Calculated properties

Calculations on a Ti atom (bonded to 4 Br, and to O and 2 Ru of the surface) of intact adsorbed TiBr4 on Ru(0001), with a quarter layer of O in hcp hollows (2×2) (coverage 0.99 per nm²) with r2SCAN ΔSCF on r2SCAN+rVV10 geometries (remark: its lab check passed, but had no case like this; partly dissociated, with a bond stretched by over 18%; its calibration, in a metal, may not carry over; at best metastable, as a reacted form is lower; a bond of the surface opens; less sure for a transition metal in a compound) yield a Ti 2p3/2 BE (vs. E$_{F}$, one-point calibration to experiment) of 455.30 eV.
With PBEsol ΔSCF on r2SCAN+rVV10 geometries, we obtain for a surface Ti atom (bonded to 8 Si, and to O of the adsorbate; 0.1 Å above the adsorbate-free surface's top heavy atom; one of 2 alike) beside intact adsorbed Ti(OiPr)4 on bare (001) surface of C54-TiSi$_{2}$ (adsorbate coverage of 0.64 per nm²) (remark: its lab check passed, but had no case like this; the thin slab distorts; the surface is metastable, as it has a lower form; its calibration, in a metal, may not carry over) a Ti 2p3/2 BE (vs. E$_{F}$, one-point calibration to experiment) of 454.19 eV.
Calculations on a surface Ti atom (bonded to 5 N, and to S of the adsorbate; level with the adsorbate-free surface's top heavy atom; one of 2 alike) beside the adsorbed product of the step H2S → SH* + H* (H2S dissociates at a bond to H) on bare TiN(100) (coverage 0.86 per nm²) with r2SCAN ΔSCF on r2SCAN+rVV10 geometries (remark: its lab check passed, but had no case like this; its calibration, in a metal, may not carry over; the product may have lower forms) yield a Ti 2p3/2 BE (vs. E$_{F}$, one-point calibration to experiment) of 455.04 eV.